Calculated properties

| compound | symmetry | system | theory | cell volume per atom [A^3/atom] |
|---|---|---|---|---|
| hexagonal CaZn2 | P6/mmm | +2% biaxial strain in the (0001) plane | MACE-MPA-0 (machine-learned potential) | 22.5 |
| trigonal Hf3TiAl2C2 | P-3m1 | -0.75% biaxial strain in the (0001) plane | r²SCAN | 15.7 |
| RbAg3BrICl2 | P4/mmm | - | PET-OMat-S (machine-learned potential) | 29.7 |
| Pb2CdTe3 | P-3m1 | - | RPBE | 34.7 |